[DFT-r2SCAN] B2 LiMg (Pm3̄m, No. 221): volume per atom = 20 Å^3/atom